Computed values

IGZO (InGaZnO4) in P2/m, #10, fluorine interstitial complexed with a lithium-for-zinc substitution, ordered cation arrangement, net magnetization 2 μB (q = 0), 1 μB (q = -1) / DD-r²SCAN (remark: the same atoms are lower as another defect; such values missed their lab check) / effective phonon energy (charge 0, along the 0/-1 configuration coordinate) 26 meV / relaxation energy (charge -1, from the geometry of charge 0) 1.55 eV / Huang Rhys factor (charge -1, from the geometry of charge 0) 45 / effective phonon energy (charge -1, along the 0/-1 configuration coordinate) 31 meV
elementary step cyclo[C(CH3)(NCH3)N(CH3)SiH]* → SiHN(C(CH3)(NCH3))(CH3)* on the Ni(111) surface / harmonic transition-state theory on optB88-vdW//rev-vdW-DF2 (remark: the same calculation in rev-vdW-DF2 missed its lab check on barriers) / log10 of the forward rate constant in s⁻¹ (200 °C) 9.7 / log10 of the forward rate constant in s⁻¹ (300 °C) 10.2 / log10 of the forward rate constant in s⁻¹ (400 °C) 10.5 / log10 of the backward rate constant in s⁻¹ (300 °C) 3.0
a-Si3N4 with 4.3 NH2 sites/nm² and 4.3 NH sites/nm², band of the wag of NH2 bonded to Si (the higher in wavenumber of 2 such; one mode per cell) at the reacting site after the step N-H* + SiMe3(NMe2) → N-SiMe3* + HNMe2, simulation cell of 1.2 nm² / rev-vdW-DF2 (remark: not checked against measurements; one small patch, and a learned potential made the glass; the product may have lower forms) / infrared intensity (per cell, field normal to the surface) 14 km/mol
gas-phase dissociation GaCl2(iPr-amd) → GaCl(iPr-amd) + Cl, iPr-amd: N,N'-diisopropylacetamidinato / B2GP-PLYP-D3(BJ)//ωB97X-D3(BJ) (remark: not checked against measurements) / bond dissociation energy at 0 K 4.56 eV
α-AlF3(01-12) with one extra AlF3 formula unit, added Al atom (originally bonded to 5 F) carrying 2 N2H4, cell area 1.92 nm² / r²SCAN+rVV10 (remark: a state may be metastable) / Bader charge of the Al atom 2.60 e / total Bader charge of the ligands 0.11 e / outward displacement of the Al atom 0.52 Å / length of the Al atom's shortest bond to the surface 1.74 Å / number of the Al atom's remaining bonds to the surface 2
reconstructed clean monoclinic HfO2(001) after O → 2 Br replacement at a density of 0.9 per nm², recoil ejection of Hf from the surface, surface-normal outward recoil, Hf with 5 Hf-O / 1 Hf-Br bonds to the surface, 1.92 Å below the topmost atom, lateral cell 1.06 nm², 0 K / r²SCAN (remark: not checked against measurements) / frozen-atom removal energy (to take neutral Hf far away with every atom frozen) 23.61 eV
clean (10-10) surface of AlN, C atom (in C6H14N; bonded to H, N and 2 C; one of 2 alike) of the adsorbed product of the step SiH3(NiPr2) → SiH3* + NiPr2*, coverage 1.08 × 10¹⁴ cm⁻² / HSE06 ΔSCF on r²SCAN+rVV10 geometries (remark: not checked against measurements; the product may have lower forms) / core-level C 1s binding-energy shift (relative to C bonded to H, N and 2 C in gaseous SiH3(NiPr2)) -0.75 eV
Si28B6P4O75 model of BPSG with three B and two P for every 14 Si, reaction Si-O + H2S → Si-SH + H-O of one molecule with one Si-O bond, scission of a representative 1.62 Å bond, with 4 O around the attacked silicon and 2 Si subtending 143° at the leaving oxygen / r²SCAN+rVV10 (remark: this method missed its lab check on reaction energies; the glass is a bond-switching model) / free energy of reaction (each gas at 1 bar, 25 °C) 2.22 eV / free energy of reaction (each gas at 1 bar, 400 °C) 2.83 eV / free energy of reaction (each gas at 1 bar, 900 °C) 3.60 eV
cubic yttria in Ia-3, #206, nitrogen-for-oxygen substitution, net magnetization 1 μB (q = +4), 2 μB (q = +3), metastable geometry for q = +3 / r²SCAN (remark: it has rearranged away from the named sites; one charge is never the lowest (negative U); a lower electronic state was found; such barriers missed their lab check, and real ones can be far lower) / Marcus capture barrier (electron capture at charge +4) 0.62 eV
tin in place of an niobium atom in amorphous NbN, site average / PBEsol on r²SCAN geometries (remark: not checked against measurements; a learned potential made the glass; some hops differ from the host atom's; sites were chosen for an easy hop of the host's atom) / binding energy to a neighbouring Nb vacancy (positive if they attract) 0.36 eV / activation energy of the vacancy hop relative to Nb's own (barrier difference less binding) -1.50 eV
gallium nitride (GaN), phosphorus-for-nitrogen substitution complexed with an arsenic-for-nitrogen substitution, charge +1, C1 symmetry, local vibrational mode: the 3rd highest of 3, mainly a stretch of Ga-P, in a phonon gap / RPBE at r²SCAN's lattice (remark: its lab check passed, but had no case like this) / harmonic wavenumber 395 cm-1
wurtzite AlN co-doped with Sr (25% of cation sites) and Sn (25% of cation sites), unstressed, disorder represented by a single Al24Sr12Sn12N48 quasirandom cell / HSE (remark: this method missed its lab check) / theoretical band gap (counting any defect levels) 1.11 eV